With LDA, we obtain for a neutral Ti_Al center in Ti₃Co₂Al₃ (#189) (cell size N_atoms = 24) an electronic density of states near the Fermi level (within about 0.4 eV) of 0.817 states/eV per atom.